First-principles data

crystal	space group	case	method	smallest ħω of the three localized S modes in a rigid host lattice [meV]	ħω_2 of S in the frozen host (ω$_{1}$ ≤ ω$_{2}$ ≤ ω$_{3}$) [meV]	ħω_max of the three S modes (fixed host) [meV]
WSi2	I4/mmm	interstitial S, most stable site, S next to 6 Si and 2 W	r2SCAN	50	54	69